Simulation summary

Re at a Σ = 13 (431)[-111] symmetric tilt GB in body-centred cubic Mo, most stable site, solute coverage of 1 atom per 1.01 nm² by DFT-r2SCAN => solute-to-nearest-Mo distance for the Re solute 2.50 angstrom, Bader partial charge of the Re impurity atom -0.91 e, volume of the Voronoi polyhedron around the Re solute 15.4 Å^3